Calculated properties

crystal & symmetry & theory & result \\
\hline
BaEuAl4O8 & P-31m & DFT-r2SCAN & formation energy -3.30 eV/atom \\
Ac6CdGe2S14 & P3 & r2SCAN+rVV10 & energy above hull 0.0 meV/atom; cohesive energy 5.21 eV/atom; density 5.84 g/cm³; formation energy with spin-orbit coupling -1.920 eV/atom \\